DFT results

WMoRhAl5 (space group P4/mmm), Zn substituting for Al (next to 6 Al, 2 Mo, 2 Rh and 2 W), 1 in 20; optB86b-vdW; near-Fermi-level density of states (DOS, window half-width ≈ 0.4 eV) 0.671 states/eV per atom
Ru5Si3 (space group Pbam); DFT-r2SCAN; near-Fermi-level density of states (DOS, window half-width ≈ 0.4 eV) 0.735 states/eV per atom
hexagonal Pt2Sn3 (space group P6_3/mmc); optB86b-vdW; near-Fermi-level density of states (DOS, window half-width ≈ 0.4 eV) 0.336 states/eV per atom
Ti3Cu2Ga (space group P4/mmm), Hg substituting for Ga, 1 in 4; DFT-PBEsol; near-Fermi-level density of states (DOS, window half-width ≈ 0.4 eV) 1.116 states/eV per atom
anti-CdI2-type Ti2O (space group P-3m1), B substituting for O, 1 in 9; DFT (LDA); near-Fermi-level density of states (DOS, window half-width ≈ 0.4 eV) 0.577 states/eV per atom
tetragonal Pt3NiAl4 (space group P4/mmm); vdW-DF2; near-Fermi-level density of states (DOS, window half-width ≈ 0.4 eV) 0.373 states/eV per atom
tetragonal BaRhB (space group P4/nmm), Rh-site Pd, 1 of 8 replaced; DFT-PBEsol; near-Fermi-level density of states (DOS, window half-width ≈ 0.4 eV) 0.634 states/eV per atom
orthorhombic Pt2B (space group Fddd); LAK; near-Fermi-level density of states (DOS, window half-width ≈ 0.4 eV) 0.279 states/eV per atom
trigonal Mg3Y3Cu2Zn (space group P31m), Cu-site Ni, 1 of 6 replaced; vdW-DF3-opt1; near-Fermi-level density of states (DOS, window half-width ≈ 0.4 eV) 0.774 states/eV per atom
orthorhombic EuZnAl3 (space group F222); DFT-PBEsol; near-Fermi-level density of states (DOS, window half-width ≈ 0.4 eV) 1.387 states/eV per atom; spin polarization near the Fermi level 82.56 %; GH 43.86 GPa; polycrystalline Young's modulus (Hill) 107.5 GPa; largest atomic spin magnetic moment 6.768 μB; VRH Poisson's ratio 0.225
Ti2AlN MAX phase, N-site Se, 1 of 8 replaced; DFT-PBEsol; near-Fermi-level density of states (DOS, window half-width ≈ 0.4 eV) 0.470 states/eV per atom
tetragonal TaPd (space group P4/nmm), Pd-site W, 6.25% W doping; DFT-PBEsol; near-Fermi-level density of states (DOS, window half-width ≈ 0.4 eV) 0.608 states/eV per atom